Computed values

ZrTiSn2 (Pmn21, no. 31), -0.75% biaxial strain in the (010) plane; LDA; density of electronic states g(E) within roughly 0.2 eV on either side of the Fermi level: 0.360 states/eV per atom; strain energy per atom: 1.081 meV per atom; average of the two in-plane principal stresses (tension taken as positive): -1.079 GPa
CaSrCuO3 (Imm2, no. 44); PBE+rVV10L; density of electronic states g(E) within roughly 0.2 eV on either side of the Fermi level: 0.115 states/eV per atom
InGaSe2Te (R3m); PBE+D3(BJ); density of electronic states g(E) within roughly 0.2 eV on either side of the Fermi level: 0.264 states/eV per atom
HfTaReZn (F-43m, no. 216); r²SCAN (remark: doubtful); density of electronic states g(E) within roughly 0.2 eV on either side of the Fermi level: 0.212 states/eV per atom
Li2PbNAs (P4/mmm), +1% biaxial strain in the (001) plane, other dimensions held; GGA-PBE; density of electronic states g(E) within roughly 0.2 eV on either side of the Fermi level: 0.599 states/eV per atom; strain energy per atom: 1.324 meV per atom; average of the two in-plane principal stresses (tension taken as positive): 1.431 GPa
TaWN2 (Imm2, no. 44); LDA; density of electronic states g(E) within roughly 0.2 eV on either side of the Fermi level: 0.351 states/eV per atom; mean Fermi velocity ⟨v_F⟩: 5.409 10⁵ m/s
VPtTe4 (P2/m, no. 10); LDA; density of electronic states g(E) within roughly 0.2 eV on either side of the Fermi level: 0.658 states/eV per atom; spin polarization P close to the Fermi level: 47.79 %; highest spin magnetic moment among all atomic sites: 1.419 μ_B
PtAgCuAl (Pmmm, no. 47); GGA-PBEsol; density of electronic states g(E) within roughly 0.2 eV on either side of the Fermi level: 0.370 states/eV per atom; mean Fermi velocity ⟨v_F⟩: 7.059 10⁵ m/s
TaWS2Se2 (P-6m2, no. 187); GGA-PBE; density of electronic states g(E) within roughly 0.2 eV on either side of the Fermi level: 0.432 states/eV per atom
Re3S4Se2, sheet; WC; density of electronic states g(E) within roughly 0.2 eV on either side of the Fermi level: 0.417 states/eV per atom
LaNiSi (I41md, no. 109); r²SCAN; density of electronic states g(E) within roughly 0.2 eV on either side of the Fermi level: 0.736 states/eV per atom
Sr2TiBiO6 (P4/mmm, no. 123); GGA-PBE; density of electronic states g(E) within roughly 0.2 eV on either side of the Fermi level: 0.095 states/eV per atom
CoRu3Ge2Si2 (Pm); SCAN; density of electronic states g(E) within roughly 0.2 eV on either side of the Fermi level: 0.562 states/eV per atom; spin polarization P close to the Fermi level: -34.24 %; highest spin magnetic moment among all atomic sites: 1.011 μ_B
TiCoNi2Al2 (P3m1, no. 156), +2% biaxial strain in the (0001) plane; GGA-PBE; density of electronic states g(E) within roughly 0.2 eV on either side of the Fermi level: 0.836 states/eV per atom; strain energy per atom: 10.37 meV per atom; average of the two in-plane principal stresses (tension taken as positive): 6.653 GPa
Ga3NPAs (P3m1, no. 156), +3.6% biaxial strain in the (11-20) plane, other dimensions held; GGA-PBEsol; density of electronic states g(E) within roughly 0.2 eV on either side of the Fermi level: 0.094 states/eV per atom; strain energy per atom: 28.17 meV per atom; average of the two in-plane principal stresses (tension taken as positive): 6.305 GPa
copper aluminum ditelluride (R-3m, no. 166); GGA-PBEsol; density of electronic states g(E) within roughly 0.2 eV on either side of the Fermi level: 0.474 states/eV per atom; mean Fermi velocity ⟨v_F⟩: 5.634 10⁵ m/s
Ag2In3 (C2/m, no. 12); LDA (remark: doubtful: the k-mesh, or the interpolation on it, may be too coarse); density of electronic states g(E) within roughly 0.2 eV on either side of the Fermi level: 0.353 states/eV per atom
Ti2PtNiSi4 (Pm, no. 6), +1% biaxial strain in the (010) plane; GGA-PBE; density of electronic states g(E) within roughly 0.2 eV on either side of the Fermi level: 0.602 states/eV per atom; strain energy per atom: 1.738 meV per atom; average of the two in-plane principal stresses (tension taken as positive): 1.956 GPa
6R-calcium disilicide; GGA-PBE; density of electronic states g(E) within roughly 0.2 eV on either side of the Fermi level: 0.171 states/eV per atom
PtAu (R-3m, no. 166); GGA-PBEsol; density of electronic states g(E) within roughly 0.2 eV on either side of the Fermi level: 0.606 states/eV per atom; mean Fermi velocity ⟨v_F⟩: 6.312 10⁵ m/s; G_VRH: 53.54 GPa; E_VRH: 149.1 GPa; elastic modulus C11: 337.1 GPa; elastic modulus C12: 183.1 GPa
Ca2Hf2GeCl5 (Immm); GGA-PBEsol (remark: doubtful); density of electronic states g(E) within roughly 0.2 eV on either side of the Fermi level: 0.258 states/eV per atom
NiAs-type chromium monotelluride; WC; density of electronic states g(E) within roughly 0.2 eV on either side of the Fermi level: 0.493 states/eV per atom; mean Fermi velocity ⟨v_F⟩: 3.709 10⁵ m/s; spin polarization P close to the Fermi level: 57.35 %; highest spin magnetic moment among all atomic sites: 3.772 μ_B; vs measured: ordered moment = 2.45 μB (NiAs type, for Cr)
TaW2Mo2 (C2/m, no. 12), +1.6% biaxial strain in the (001) plane; TPSS; density of electronic states g(E) within roughly 0.2 eV on either side of the Fermi level: 0.441 states/eV per atom
Hf2CoNi3Si4 (C222, no. 21), -1.5% biaxial strain in the (001) plane; GGA-PBE; density of electronic states g(E) within roughly 0.2 eV on either side of the Fermi level: 0.550 states/eV per atom; spin polarization P close to the Fermi level: 0.94 %; highest spin magnetic moment among all atomic sites: 0.550 μ_B; strain energy per atom: 6.518 meV per atom; average of the two in-plane principal stresses (tension taken as positive): -4.940 GPa